DFT results

Calculations on ZrPtGe (space group P4/nmm) with DFT-PBEsol yield a density of 9.670 g/cm^3 and a mean nearest-neighbor separation of 2.709 Å.

Calculations on ordered ZrS1.75Se0.25 (space group R3m) with DFT-PBE yield a density of 3.797 g/cm^3, a mean nearest-neighbor separation of 2.585 Å, a length of lattice vector a of 7.475 Å, a unit-cell parameter c of 18.12 Å and a mean distance d_avg of the 6 nearest atoms from the Zr site of 2.593 Å.

Calculations on KTaO3 (space group Pnma) with DFT-r2SCAN yield a density of 5.848 g/cm^3, a mean nearest-neighbor separation of 2.067 Å, a length of lattice vector a of 5.194 Å, a length of lattice vector b of 12.39 Å, a unit-cell parameter c of 4.729 Å and a mean distance d_avg of the 4 nearest atoms from the K site of 2.543 Å. As measured, KTaO3 (cubic, Pm-3m) has a density of 7.015 g/cm³ (single crystal).

Calculations on GaNbO4 (space group P-4m2) with DFT-PBEsol yield a density of 6.181 g/cm^3, a mean nearest-neighbor separation of 1.925 Å, a length of lattice vector a of 3.407 Å, a unit-cell parameter c of 5.246 Å and a mean distance d_avg of the 4 nearest atoms from the Ga site of 1.944 Å.